DFT results

BP (F-43m) with 6.25% of the B atoms replaced by Si (2.7×10²¹ cm⁻³), neutral dopants in a periodic supercell, undoped r2SCAN lattice parameters, without SOC / DFT (r2SCAN) (remark: the same calculation in HSE06 missed its lab check) / optical (conductivity) effective mass of electrons: 0.446 m0 / bare plasma energy: 2.88 eV
Zn2SnO4 (P4122) with Ge at 3.12% of the Zn positions and a dopant density of 7.7×10^20 cm^-3, neutral dopant in a periodic supercell, site coordinated by 6 O, undoped r2SCAN lattice parameters, site symmetry 2, without SOC / DFT (r2SCAN) (remark: the same calculation in HSE06 missed its lab check; another form is close in energy, and other methods may prefer it) / optical (conductivity) effective mass of electrons: 0.466 m0 / bare plasma energy: 2.14 eV
In2O3:P (Ia-3, 6.25% of In sites, [P] = 1.9×10²¹ cm⁻³), neutral dopant in a periodic supercell, site coordinated by 6 O, undoped r2SCAN lattice parameters, site symmetry 2, without SOC / TASK on r2SCAN geometries (remark: the same calculation in HSE06 missed its lab check; the host is distorted throughout the cell) / optical (conductivity) effective mass of electrons: 0.730 m0 / bare plasma energy: 2.69 eV